Computed values

crystal	symmetry	theory	result
NbWSn2Te8	Pmm2	OFR2	average DOS within approximately ±0.4 eV of the Fermi level 0.621 states/eV per atom
La2Au6Al	#164	HSE	V/N 22 Å3/atom